Calculated properties

We ran HSE06 on interstitial H in amorphous In-W-Zn oxide (In:W:Zn = 3:1:2) (Fermi level at the conduction band minimum, against ½H2) (remark: a learned potential made the glass; not checked against measurements; single trapped electrons weren't searched, and may be lower in hybrids) and found that its spread (σ) between samples of the formation energy at the lowest-energy site, charge state +1 is 0.19 eV and its sample-to-sample spread (1σ) in the formation energy at the most stable site for charge -1, taking only the hydride form for charge -1 is 0.18 eV.

When the transition state for diffusion of N into the Rh(100) surface (the most weakly bound atom of an adsorbed layer of 5.2 N atoms/nm² (3 per cell), with the others left on the surface, between its most stable site on the surface and that up to 2.15 Å deep) is calculated with rev-vdW-DF2, the max. host atom displacement (combined effect of all N in the cell) is 0.84 Å and the lattice distortion energy of the host per cell, induced by all N atoms together is 1.80 eV.

We ran DD-PBE0 on HSE06 geometries on Be(Ga)–Li(Ga) in monoclinic Ga2O3 (charge state 0, total spin 1/2, Ga sites with CN = 4 (avg. Ga–O 1.84 Å) and CN = 4 (avg. 1.84 Å), point group ≈ C1) and found that its total spin population on the Be atoms is 0.00 electrons, its total spin population on the Ga atoms is -0.02 electrons, its total spin population on the Li atoms is 0.00 electrons and its total spin population on the O atoms is 1.02 electrons.

When the reaction BCl* → B* + Cl* (decomposition of an adsorbed fragment; the group's Cl moves to a surface Ge atom that is bonded to its site) bridging neighbouring atoms of two dimers in one row (Si and Si) on Si0.5Ge0.5(001)-(2×1) at the Si in-plane lattice parameter (ε = −2.0%), otherwise clean (surface supercell of 2.36 nm²) is calculated with RPBE//r2SCAN+rVV10 (remark: not checked against measurements; a state with two lone dangling bonds may have a lower, spin-polarized form; one random arrangement of the alloy; the reference surface relaxed to a lower form), the reaction energy (ΔE_rxn) is 0.37 eV.

We ran PBE0-D3(BJ)//ωB97X-D3(BJ) on the gas-phase abstraction Si(CH3)3(N(CH3)2) + NH2 → Si(CH3)3(N(CH2)(CH3)) + NH3 and found that its enthalpy change from reactants to products at 298 K is -70.2 kJ/mol.

When Au(Si)–Mn(i) in Si (ground-state configuration in each charge state) is calculated with HSE06, the thermodynamic transition level ε(0/-1) relative to the valence band maximum at a hydrostatic volumetric strain of -1.5% is 0.826 eV, the thermodynamic transition level ε(0/-1) relative to the valence band maximum at a hydrostatic volumetric strain of +1.5% is 0.816 eV, the Ev-referenced 0/-1 charge-state transition energy at -2% biaxial strain in the (001) plane, most favourable orientation is 0.812 eV, the Ev-referenced 0/-1 charge-state transition energy at +2% biaxial strain in the (001) plane, most favourable orientation is 0.749 eV, the defect level E(0/-1) − Ev in the most stable orientation, uniaxially stressed along [110] to -1% strain is 0.809 eV and the defect level E(0/-1) − Ev in the most stable orientation, uniaxially stressed along [110] to +1% strain is 0.802 eV.

When a C atom (in C14H18Ru; bonded to 3 C) of reacted Ru(EtCp)2 (rearranged) on pristine Ru(0001) (0.99 nm⁻² coverage) is calculated with r2SCAN ΔSCF on r2SCAN+rVV10 geometries (remark: not checked against measurements; other products may be lower), the core-level C 1s binding-energy shift (relative to C bonded to 3 C and Ru in gaseous Ru(EtCp)2, after adding the adsorbate-free surface's work function) is -0.80 eV, the initial-state part of the C 1s shift (relative to C bonded to 3 C and Ru in gaseous Ru(EtCp)2, after adding the adsorbate-free surface's work function) is 2.02 eV and the final-state (screening) part of the C 1s shift (relative to C bonded to 3 C and Ru in gaseous Ru(EtCp)2, after adding the adsorbate-free surface's work function) is -2.82 eV.

When the band of the Mo-N stretch of NH2 bonded to Mo and N (mixed with the skeletal bend at NH bonded to two Mo and N; one mode per cell) at the reacting site after the step N2H4 → NHNH2* + H* (N2H4 dissociates at a bond to H) on Mo(110), with half a layer of O in threefold hollows (2×1) (1.1 nm² cell) is calculated with rev-vdW-DF2 (remark: such values missed their lab check in r2SCAN+rVV10; the product may have lower forms), the harmonic vibrational wavenumber ν̃ is 400 cm-1.

We ran LAK on r2SCAN geometries on an O atom (bonded to 1 In, 1 Ga and 1 Zn; 3.56 Å from the defect) at an O vacancy (charge +2; the missing O was bonded to 2 In and 1 Ga; nearest metals In at 1.4 Å, In at 2.5 Å, Zn at 2.9 Å, Ga at 3.0 Å and Zn at 3.3 Å) in non-crystalline In–Ga–Zn oxide with [In]:[Ga]:[Zn] = 5:1:3 (remark: such values missed their lab check; a learned potential made the glass; includes a lasting rearrangement of the glass) and found that its ¹⁷O quadrupolar coupling constant C_Q is 4.67 MHz.

We ran r2SCAN on an O atom (bonded to 1 Ga and 2 Zn; 2.69 Å from the defect) at an O vacancy holding two H (charge 0; as two H on metals; the missing O was bonded to 2 Ga and 1 Zn; nearest metals Ga at 1.7 Å, Ga at 2.0 Å, Zn at 2.4 Å, Zn at 3.0 Å and Zn at 3.3 Å) in amorphous ternary oxide containing gallium and zinc in a mole ratio of 1 to 1 (remark: such values missed their lab check; a learned potential made the glass) and found that its ¹⁷O quadrupolar coupling constant C_Q is 5.28 MHz and its EFG tensor asymmetry is 0.35.

When vacancy-mediated migration of Ca in HfN [Fm-3m] (Hf-site substitutional–vacancy pair, vacancy also on the Hf site) is calculated with PBEsol on r2SCAN geometries (remark: not checked against measurements; activation energies built on it missed their lab check), the activation energy for migration in three dimensions is 4.92 eV and the maximum saddle-point energy of the dopant-moving jumps, with the lowest dopant–vacancy pair as zero is 3.70 eV.

We ran DD-r2SCAN on O on As's site next to a vacancy of As in zinc-blende GaAs [F-43m] (net spin 1 μB at charge -1 and 0 μB at charge -2, in a metastable form at charge -1) (remark: one charge is never the lowest (negative U); the same atoms are lower as another defect) and found that its mass-weighted atomic displacement between the relaxed -1 and -2 charge states is 8.53 amu^½ Å and its largest atom displacement on changing charge state, -1/-2 is 0.75 Å.